DFT results

When tetragonal Cu2AsF (#115) is calculated with DFT-PBE, the heat of formation is -0.43 eV per atom.
We ran DFT-PBEsol on Ru2CoNiSi8 (P4mm) (remark: doubtful: it includes the strain energy of another functional's geometry) and found that its heat of formation is -0.40 eV per atom.
We ran PET-MAD-S 1.6 (machine-learned potential) on hexagonal KBa6Sc (#187) and found that its heat of formation is 0.27 eV per atom.
We ran PET-OMAD-S (machine-learned potential) on tetragonal SnCd2S3 (#139) and found that its heat of formation is -0.51 eV per atom.
We ran MACE-MPA-0 (machine-learned potential) on rhombohedral InScO3 (#155) and found that its heat of formation is -2.68 eV per atom.
When monoclinic Li4TaFe3O8 (#3) is calculated with PBE+U, the heat of formation is -2.27 eV per atom.
When orthorhombic HfGeTa2O8 (#25) is calculated with r2SCAN+rVV10, the heat of formation is -2.74 eV per atom.
We ran r2SCAN+rVV10 on AlN (P63/mmc) (remark: doubtful: it includes the strain energy of another functional's geometry) and found that its heat of formation is -1.42 eV per atom. When AlN (P63mc) is measured, the formation enthalpy is -76.5 kcal/mol, or -1.66 eV/atom (298 K).
When Ta2O5 (I4/mmm) is calculated with DFT-r2SCAN (remark: doubtful: it includes the strain energy of another functional's geometry), the heat of formation is -2.94 eV per atom. In experiments on Ta2O5 (phase not stated), the formation enthalpy is -489 kcal/mol (298 K).
When trigonal CaZn2O3 (#156) is calculated with SevenNet-0 (machine-learned potential), the heat of formation is -1.87 eV per atom.
When trigonal ordered In0.25Ga0.75N (#156) is calculated with RPBE (remark: doubtful: it includes the strain energy of another functional's geometry), the heat of formation is -0.10 eV per atom.
We ran DFT-PBEsol on Ta2S5 (Pmm2) and found that its heat of formation is -0.73 eV per atom.
When rhombohedral Ta5NbN6 (#146) is calculated with DFT-PBEsol, the heat of formation is -0.91 eV per atom.
When orthorhombic Mo3B (#63) is calculated with DFT-r2SCAN (remark: doubtful: it includes the strain energy of another functional's geometry), the heat of formation is -0.18 eV per atom.
When monoclinic ordered HgSe0.5Te0.5 (#12) is calculated with PET-OMat-S (machine-learned potential) (remark: doubtful: it includes the strain energy of another functional's geometry), the heat of formation is 0.03 eV per atom.
We ran DFT (LDA) on rhombohedral AgAsSe2 (#166) and found that its heat of formation is -0.10 eV per atom. As measured, AgAsSe2 (phase not stated) has a formation enthalpy of -54.4 kJ/mol (298 K, EMF).
When monoclinic ScGaS2Se (#10) is calculated with DFT-PBEsol, the heat of formation is -0.97 eV per atom.
We ran PBE+D3(BJ) on monoclinic In3Li5O4 (#12) (remark: doubtful: it includes the strain energy of another functional's geometry) and found that its heat of formation is -1.22 eV per atom.
We ran DFT (LDA) on tetragonal SrPbSnTiO6 (#82) and found that its heat of formation is -2.66 eV per atom.
We ran RPBE on MgZn4O5 (I-4) (remark: doubtful: it includes the strain energy of another functional's geometry) and found that its heat of formation is -1.50 eV per atom.
We ran PBE+U on Ba2RhCrO5 (Fmmm) and found that its heat of formation is -2.17 eV per atom.
We ran PET-OMAD-S (machine-learned potential) on trigonal ordered W0.125Mo0.875N (#156) and found that its heat of formation is -0.61 eV per atom.
When monoclinic MnPS3 (#12) is calculated with DFT-PBE (remark: doubtful: it includes the strain energy of another functional's geometry), the heat of formation is -0.38 eV per atom.
When trigonal YInGa2O6 (#164) is calculated with MACE-MPA-0 (machine-learned potential), the heat of formation is -2.36 eV per atom.
We ran DFT-PBEsol on orthorhombic WS3 (#64) and found that its heat of formation is -0.34 eV per atom.
When beta-LiAsSe2 is calculated with DFT-PBEsol, the heat of formation is -0.56 eV per atom.
We ran DFT (LDA) on trigonal VMo3N4 (#164) (remark: doubtful: it includes the strain energy of another functional's geometry) and found that its heat of formation is -0.99 eV per atom.
When trigonal GaAlPSb (#156) is calculated with MS2, the heat of formation is -0.25 eV per atom.
We ran DFT-r2SCAN on SnSi4C5 (I-4m2) and found that its heat of formation is -0.06 eV per atom.
When rhombohedral Al4Ga3As7 (#160) is calculated with MACE-MPA-0 (machine-learned potential), the heat of formation is -0.43 eV per atom.
When monoclinic Sn2Cd2SSe3 (#6) is calculated with rev-vdW-DF2, the heat of formation is -0.49 eV per atom.
When orthorhombic Fe2Mn3O8 (#64) is calculated with PBE+U, the heat of formation is -1.78 eV per atom.